First-principles data

Calculations on the gas-phase dissociation Si(SiMe3)F2 → Si(SiMe3)F + F with CCSD(T)//ωB97X-D3(BJ) (remark: not checked against measurements) yield a bond dissociation energy D_0 of 5.55 eV.
With CCSD(T)//ωB97X-D3(BJ), we obtain for the gas-phase dissociation MnMe(CO)2 → Mn(CO)2 + CH3 (remark: not checked against measurements; spin-contaminated) a bond dissociation energy D_0 of 2.23 eV.
Calculations on MoO2H2 → Mo(O)H2 + O (gas phase) with ωB97M-V//ωB97X-D3(BJ) (remark: not checked against measurements; unsure, as CCSD(T) disagrees) yield a bond dissociation energy D_0 of 6.28 eV.
With PBE0-D3(BJ)//ωB97X-D3(BJ), we obtain for CH2Br → CH2 + Br (gas phase) (remark: not checked against measurements) a bond dissociation energy D_0 of 3.46 eV.
Calculations on the gas-phase dissociation GaH(OMe) → GaH + OCH3 with CCSD(T)//ωB97X-D3(BJ) (remark: not checked against measurements) yield a bond dissociation energy D_0 of 2.36 eV.
Calculations on SiHFBr2 → SiHFBr + Br (gas phase) with CCSD(T)//ωB97X-D3(BJ) (remark: not checked against measurements) yield a bond dissociation energy D_0 of 4.05 eV.
With CCSD(T)//ωB97X-D3(BJ), we obtain for the dissociation of gaseous Al(O2CH) into Al and O2CH (remark: not checked against measurements) a bond dissociation energy D_0 of 5.51 eV.
With r²SCAN-D4//ωB97X-D3(BJ), we obtain for SnCl3(OH) → SnCl2(OH) + Cl (gas phase) (remark: not checked against measurements) a bond dissociation energy D_0 of 3.50 eV.